Calculated properties

adlayer of dmbd on Ru(10-11), 0.93 nm² cell, dmbd: 2,3-dimethylbutadiene by r2SCAN+rVV10//rev-vdW-DF2 (remark: not checked against measurements; a forced packing, past saturation) -> E_ads per adsorbate at 4.3 nm⁻² (average, negative = bound) -1.18 eV